{"compound": "MnP-type PdSi", "space_group": "Pnma", "method": "r²SCAN", "mean absorption of a small sphere in water from 700 to 1350 nm [μm² per μm³]": 8.3, "mean absorption of a small sphere in water from 400 to 700 nm [μm² per μm³]": 13.8}